Formula, Symmetry, System, Theory, Remark, Uniaxial tensile stress (negative in compression) [GPa]
orthorhombic MnFeNi₂, No. 47, +1.5% uniaxial strain parallel to [001], DFT (PBEsol), not the ground state; doubtful, 4.674
rhombohedral Hg₄ZnSeTe₄, No. 160, +0.5% uniaxial strain parallel to [0001], GAM, -, 0.227
orthorhombic HfO₂, No. 60, "+1.5% strain along the [001] axis, no transverse cell relaxation", DFT (PBEsol), -, 4.506
cubic C₄H₆AuF₆N₂P, No. 205, "+2% strain along the [110] axis, no transverse cell relaxation", r²SCAN+D3(BJ), -, 0.324
monoclinic Zn₂Sb₂O₇, No. 12, -1.2% uniaxial strain parallel to [001], DFT (r2SCAN), -, -0.345
orthorhombic Rb₃ReO₄, No. 44, -1.2% uniaxial strain parallel to [001], AM05, -, -0.281
rhombohedral LaFeO₃, No. 167, +1% uniaxial strain parallel to [112̄0], SevenNet-0 (machine-learned potential), -, 2.857
cubic W₃Au, No. 223, -1.6% uniaxial strain parallel to [111], AM05, -, -2.003